First-principles data

TiTeS (P21/m) was studied in r2SCAN+D4, where its calculated Eg (freestanding monolayer) equals 0.00 eV.